Compound & Case & Method & Remark & Result \\
\hline
a regular In-O bond near the interface of Al2O3 on cation-terminated In0.5Ga0.5As(001) & 0.5 Å into the amorphous Al2O3 from interface 1, the upper cation-terminated (001) face of In0.5Ga0.5As against Al2O3, total charge 0, reaction: In-O + H2O → In-OH + H-O & HISS & one path at one site in one model; not checked against measurements & Ea,fwd 0.47 eV \\
an O vacancy near the interface of Al-doped HfO2/SiO2 on Si(001) & 0.8 Å into the amorphous SiO2 from interface 2, the first interface of SiO2 with HfO2, total charge 0, reaction: Si-Si + H2O → Si-OH + H-Si & r²SCAN & one path at one site in one model; an end point may not be fully relaxed; not checked against measurements & Ea,fwd 1.56 eV; energy of the transition state relative to the final state 2.86 eV; total-energy change from initial to final state -1.30 eV \\
near-interface Ge dangling bond backed by three Ge, GeO2 on Ge(001) & 1.5 Å into the Ge from interface 2, total charge 0, reaction: Ge-H → H in one of that atom's back bonds & HSE06 & one path at one site in one model; not checked against measurements & Ea,fwd 1.48 eV; energy of the transition state relative to the final state 0.33 eV; total-energy change from initial to final state 1.15 eV \\
undercoordinated As with two Ga neighbours and one As neighbour near the Al$_{2}$O$_{3}$/GaAs(001) interface with an As-terminated GaAs & 1.2 Å into the GaAs from interface 1, the upper As-terminated (001) face of GaAs against Al2O3, total charge 0, reaction: among the atoms of As• + HCl, a step that breaks Cl-H and forms As-H & r²SCAN & one path at one site in one model; a more direct path may be much lower; not checked against measurements & Ea,fwd 0.05 eV; energy of the transition state relative to the final state 1.82 eV \\
O vacancy near the interface of SiO2 on polar Al0.25Ga0.75N surfaces & 5.9 Å into the amorphous SiO2 from interface 1, the metal face, (0001), of Al0.25Ga0.75N against SiO2, total charge +1, reaction: among the atoms of Si-H-Si, a step that breaks O-Si and Si-H and forms Ga-O and O-H & HSE06 & one path at one site in one model; a more direct path may be much lower; may include a change elsewhere in the stack; more than one step, with one saddle converged; not checked against measurements & Ea,fwd 3.75 eV; energy of the transition state relative to the final state 0.56 eV \\
Ge dangling-bond defect of the Ge_2O≡Ge type near the interface of SiO2 on Ge(001) & 0.6 Å into the Ge from interface 1, total charge 0, reaction: Ge• + HCl → Ge-Cl + H & r2SCAN+rVV10 & one path at one site in one model; a route with other bond changes is lower; the released atom ends up bonded, not free; an end point may not be fully relaxed; may include a change elsewhere in the stack; more than one step, with one saddle converged; the path dips below its start; not checked against measurements & Ea,fwd 1.28 eV \\
a Si dangling bond (backed by two Si and one O) near the interface of HfO2 on Si(001) & 0.6 Å into the Si from interface 2, the lower (001) face of Si against HfO2, total charge 0, reaction: Si-H → bare Si + H on a nearby anion & RPBE & one path at one site in one model; an end point may not be fully relaxed; the same calculation in HSE06 missed its lab check & Ea,fwd 1.43 eV; energy of the transition state relative to the final state 0.14 eV; total-energy change from initial to final state 1.28 eV \\
near-interface Ge dangling bond backed by three Ge, HfO2 on Ge(001) & 0.6 Å into the Ge from interface 1, the upper (001) face of Ge against HfO2, total charge 0, reaction: Ge-H → H in one of that atom's back bonds & r²SCAN & one path at one site in one model; the bonds that change differ from those named; the reactants have a lower arrangement; not checked against measurements & Ea,fwd 0.34 eV; total-energy change from initial to final state 0.22 eV \\
an O vacancy near the interface of amorphous Al2O3 on β-Ga2O3(-201) & 3.3 Å into the β-Ga2O3 from interface 1, total charge +2, reaction: H in the O vacancy + H on a nearby anion → the vacancy + H2 & r²SCAN & one path at one site in one model; not checked against measurements & Ea,fwd 1.62 eV; energy of the transition state relative to the final state 0.98 eV; total-energy change from initial to final state 0.64 eV \\
regular Al–O bond near the interface of orthorhombic-phase HfO2(100) on amorphous Al2O3 & 1.1 Å into the amorphous Al2O3 from interface 1, total charge 0, reaction: Al-O + H2 → Al-H + H-O & r²SCAN & one path at one site in one model; may include a change elsewhere in the stack; not checked against measurements & Ea,fwd 0.66 eV; energy of the transition state relative to the final state 0.43 eV; total-energy change from initial to final state 0.23 eV \\
unbroken Hf-O bond near the interface between amorphous HfO2 and a single MoS2 layer & 1.6 Å into the amorphous HfO2 from interface 1, total charge 0, reaction: Hf-O + H2 → Hf-H + H-O & RPBE & one path at one site in one model; not checked against measurements & Ea,fwd 0.58 eV; energy of the transition state relative to the final state 0.19 eV; total-energy change from initial to final state 0.39 eV \\
a Si dangling bond (backed by three O) near the interface of SiO2 on Si0.5Ge0.5(001) strained to Si & 3.6 Å into the amorphous SiO2 from interface 2, total charge 0, reaction: Si-H + NH3 → Si-NH2 + H2 & r2SCAN+rVV10 & one path at one site in one model; the reactants have a lower arrangement; not checked against measurements & Ea,fwd 1.38 eV \\